Calculated properties

When a hydrogen–niobium defect pair (Hᵢ–Nb_W) in 2H-tungsten(IV) sulfide (2H polytype, at the measured lattice, charge 0, atom: Nb with 1 H at 1.90 Å and 6 S at 2.43 to 2.47 Å, part of the defect) is calculated with r2SCAN ΔSCF (remark: such values missed their lab check, which had only other elements), the ΔEB(Nb 3d) relative to Nb_W (q = -1) is 0.81 eV, the initial-state Nb 3d binding-energy shift with respect to the Nb_W defect with charge -1 is 0.77 eV and the final-state screening term in ΔEB(Nb 3d) relative to Nb_W(q = -1) is 0.04 eV.